Calculated properties

Within optB88-vdW//rev-vdW-DF2, the reaction Rh(acac)(cod)* + O* → Rh(cod)* + CH3C(O)2CHC(CH3)O* on Rh(100) (acac: acetylacetonate, cod: 1,5-cyclooctadiene) (remark: this method puts whole depositions too far uphill) is found to have a reaction energy E_rxn, non-interacting separate adsorbates of 0.24 eV.